compound	symmetry	system	functional	remark	result
C<sub>4</sub>IrSc<sub>3</sub>	#71	neutral Va<sub>Ir</sub> defect, μ_Ir at the Ir-rich limit	r2SCAN	-	unrelaxed formation energy 3.29 eV; change of net moment 0.0 μB
Zr5ZnSn0.667Sb2.333	P63/mcm	random alloy	r2SCAN	-	energy of formation -0.8 eV/atom
C-type yttria	-	Zn<sub>Y</sub> defect, Wyckoff 24d, x = 0.28, y = 0, z = 0.25	HSE06	further charges may be stable	transition level above valence band (+3/+2) 0.39 eV; transition level below conduction band (+3/+2) 5.27 eV; transition level above valence band (+2/+1) 0.60 eV; transition level below conduction band (+2/+1) 5.05 eV; transition level above valence band (+1/-1) 1.15 eV; transition level below conduction band (+1/-1) 4.50 eV
GaTaO<sub>4</sub> (gallium tantalate)	#65	-	r2SCAN	-	energy above hull 30 meV/atom; cohesive energy 6.35 eV/atom; density 8.01 g/cm³; formation energy with spin-orbit coupling -2.655 eV/atom